compound & symmetry & system & functional & remark & result \\
\hline
Au1 Br1 Cl3 Na5 & #8 & - & r2SCAN meta-GGA & doubtful & hole effective mass (harmonic mean over directions) 1.137 m₀ \\
Cd5 Hg3 S4 Se4 & #160 & point defect $\mathrm{Hg_{i}}^{0}$, periodic cell with 48 atoms & DFT-LDA & - & calculated occupied-unoccupied gap 0.050 eV \\
Ag1 Sc1 Te2 & #164 & - & r2SCAN+D3(BJ)-ATM & - & heat of formation -0.94 eV atom⁻¹ \\
P1 Pt3 Sr1 & #6 & point defect $\mathrm{Sr_{Pt}}^{0}$ (12-fold site), periodic cell with 30 atoms & r2SCAN meta-GGA & - & density of states within about 0.4 eV of the Fermi energy 0.412 states/eV per atom \\
BaGa2Se2Te2 & Cccm & - & GAM & - & calculated largest spacing between adjacent energy levels near the Fermi level 1.183 eV; calculated occupied-unoccupied gap 1.183 eV \\
CaRhCoP2 & I-4m2 & (100) surface, 7.8 Å film & r2SCAN meta-GGA & - & magnetic moment 0.00 μ_B/atom \\
CrAl4 & - & (101) film, about 12 Å thick ({215} on the underlying tetragonal axes), with In for the outermost Al & rMS-RPBEl & - & magnetic moment 0.30 μ_B/atom \\
As2 Cu1 Pt1 Sr1 & #129 & (100) surface, thickness t = 4.3 Å & r2SCAN+SOC & doubtful & density of states within about 0.2 eV of the Fermi energy 0.346 states/eV per atom \\
Sc2SbTe & P63/mmc & (11-20) surface, 8.2 Å film & GGA-PBEsol & - & density of states within about 0.2 eV of the Fermi energy 0.683 states/eV per atom \\
As1 C2 Hf4 Te1 & #187 & - & r2SCAN meta-GGA & - & density of states within about 0.2 eV of the Fermi energy 0.282 states/eV per atom \\
Cd3 Mg1 O8 Sn2 & #44 & point defect $\mathrm{Sb_{Sn}}$, site fraction 1/4 & MACE-MPA-0 (machine-learned potential) & - & substitution energy E$_{sub}$ 0.74 eV \\
As1 C1 N1 Ti3 & #164 & point defect $\mathrm{V_{C}}^{0}$, periodic cell with 48 atoms & HISS & - & density of states within about 0.4 eV of the Fermi energy 0.300 states/eV per atom \\
delafossite copper aluminum dioxide & #166 & point defect $\mathrm{Pd_{Al}}$, site fraction 1/13 & r2SCAN meta-GGA & - & lattice parameter a 2.870 angstrom; lattice parameter c 16.96 angstrom; avg. dopant–NN distance (6 neighbors) 2.089 angstrom; lattice volume change on a per-atom basis 1.857 % \\
Bi2SSe2 & Pnma & - & GGA-PBEsol & - & heat of formation -0.38 eV atom⁻¹ \\
P2 Sb1 Sn4 & #166 & point defect $\mathrm{In_{Sn}}$ (6-fold site), site fraction 1/16 & TASK & doubtful & density of states within about 0.4 eV of the Fermi energy 0.303 states/eV per atom \\
Ta2Ti3Nb4 & Fmmm & - & r2SCAN meta-GGA & - & density of states within about 0.4 eV of the Fermi energy 1.528 states/eV per atom \\
Ce1 Ga2 & #191 & (11-20) surface, thickness t = 6.3 Å & BLYP+SOC & - & density of states within about 0.2 eV of the Fermi energy 2.753 states/eV per atom; max. atomic spin moment m$_s$ 0.850 μ_B; maximum absolute m$_{orb}$ over all atomic sites 0.513 μ_B \\
In1 Pd3 Sn4 Sr2 & #115 & point defect $\mathrm{In_{i}}^{0}$, vs. pure elements, 30 atoms/cell & BEEF-vdW & doubtful: it includes the strain energy of another functional's geometry & formation energy 1.46 eV \\
Al7 As4 P3 & #1 & - & DD-r2SCANH & - & calculated largest spacing between adjacent energy levels near the Fermi level 2.296 eV; calculated occupied-unoccupied gap 2.296 eV \\
Cu1 O2 S1 Sr2 & #71 & - & r2SCAN meta-GGA & - & heat of formation -1.87 eV atom⁻¹ \\
F2 Hf1 O6 P2 & #164 & ultrathin sheet, number of layers: 2 & r2SCAN+D3(BJ)-ATM & - & energy of cleavage 0.24 J/m^2 \\
Ca1 Cu1 La1 Ni1 & #38 & (010) surface, thickness t = 3.9 Å & MS0 & - & work function 2.64 eV \\
Ca3 Hf1 N6 Zr2 & #12 & point defect $\mathrm{As_{N}}$ (next to 3 Ca, 2 Hf and 1 Zr), site fraction 1/18 & HSE06 hybrid DFT & - & calculated largest spacing between adjacent energy levels near the Fermi level 1.047 eV; calculated occupied-unoccupied gap 1.047 eV \\
La1 Sc1 Zn2 & #123 & point defect $\mathrm{V_{Sc}}^{0}$, vs. pure elements, 32 atoms/cell & GGA-PBEsol & - & formation energy 2.08 eV \\